(100) tetragonal Ge2 W1 surface (#139), 6.7 Å thick film / r2SCAN+rVV10 / theoretical VBM–CBM gap 0.00 eV
triclinic S1 Te5 Zn6 (#1) / HSE06@PBE / theoretical VBM–CBM gap 2.02 eV
tetragonal Hf1 O8 Sn1 Zr2 (#111) / GW (G0W0@PBE) / theoretical VBM–CBM gap 5.21 eV
(110) B2 MgSc surface (#221), 10.1 Å thick film / RPBE / theoretical VBM–CBM gap 0.00 eV
(101) tetragonal In1 Rb1 Te2 surface (#140), 5.6 Å thick film / DFT (PBEsol) / theoretical VBM–CBM gap 1.88 eV
zircon-type HfSiO₄ / PBE0 / theoretical VBM–CBM gap 8.04 eV; vs lab value: HfSiO4 (amorphous): band gap 6.0 eV
(010) monoclinic Ge1 N4 Si2 surface (#11), 7.4 Å thick film / HSE06@PBE / theoretical VBM–CBM gap 2.25 eV
monoclinic Li4 O6 Ti1 Zr1 (#5) / GW (G0W0@PBE) / theoretical VBM–CBM gap 4.89 eV